First-principles data

formula & system & method & remark & result \\
\hline
single Ag adatom at a triangular-microfacet step edge (B step) on the (0001) face of Re & - & PBEsol & - & energy change on moving from the terrace to the foot of the step -0.410 eV \\
an O vacancy near the interface of GeO2 on Ge(001) & 0.4 Å into the amorphous GeO2 from interface 1, at a site bonded to 2 Ge & TASK & one site in one model; one charge is only metastable; not converged with the cell's size; the same calculation in HSE06 missed its lab check & +2/+1 CTL with respect to the VBM of Ge -0.45 eV; +2/0 CTL with respect to the VBM of Ge -0.55 eV \\
clean Si₀.₂₅Ge₀.₇₅(001)(2×1) & band of the Si-Si stretch of SiH bonded to two Cl and Si (mixed with the symmetric Si-Cl stretch of Cl bonded to Si; motion of the slab's own bonds; one mode per cell) at the reacting site after the step SiH2Cl2(g) → SiHCl2* + H* (at the two atoms of one dimer (bare Si and bare Si)), lateral cell size 2.5 nm² & rev-vdW-DF2 & the product may have lower forms & harmonic wavenumber 430 cm-1 \\
zinc-blende ZnTe & Nb replacing Zn & r²SCAN+rVV10 with HSE06 band edges & a charge may not be stable & lowest stable charge state q -1 e \\